DFT results

crystal	system	method	remark	result
silicon-doped tetragonal-phase HfO₂ (P42/nmc), doping level 6.25% of cation sites	coherent with the (001) plane of the polar phase at 0% biaxial strain, in its own most stable orientation, one SQS supercell (Hf₃₀Si₂O₆₄)	r2SCAN+rVV10	the tetragonal cell is distorted, and is tetragonal only on average	mean Bader charge of Si 3.31 e; mean Bader charge of Hf 2.73 e; mean Bader charge of O -1.38 e
reaction Cu(hfac)2* → Cu(hfac)* + hfac* on Al-terminated θ-CuAl2(001) precovered with 0.5 hfac per nm²	1.83 nm² cell, hfac: hexafluoroacetylacetonate	harmonic transition-state theory on r2SCAN+rVV10//rev-vdW-DF2	the same calculation in rev-vdW-DF2 missed its lab check on clean surfaces' barriers; an adsorbed state may be short-lived; it may split as it lands; the surface itself rearranges; no saddle was found on the path; may be too fast, as any rise to the separated fragments isn't counted	log10 of the forward rate constant in s⁻¹ (200 °C) 12.7; log10 of the forward rate constant in s⁻¹ (300 °C) 12.9; log10 of the forward rate constant in s⁻¹ (400 °C) 13.0
CH₃I/α-cristobalite SiO₂(101), single-silanol density 4.9 nm⁻²	intact molecule, surface coverage 0.61 nm^-2	RPBE-D3//r2SCAN+rVV10	the same calculation in r2SCAN+rVV10 missed its lab check	adsorption energy (negative if bound) -0.39 eV
the reaction SiCl3N(CH3)2* → N(CH3)2* + SiCl3* on Si-terminated CoSi2(111)	-	harmonic transition-state theory on rev-vdW-DF2	this method missed its lab check on barriers; only an estimate, as no saddle converged	log10 of the forward rate constant in s⁻¹ (200 °C) -0.7; log10 of the forward rate constant in s⁻¹ (300 °C) 1.4; log10 of the forward rate constant in s⁻¹ (400 °C) 2.9; log10 of the backward rate constant in s⁻¹ (300 °C, per site at unit coverages) -4.7; log10 of the reaction probability per collision from the gas (300 °C) -11.1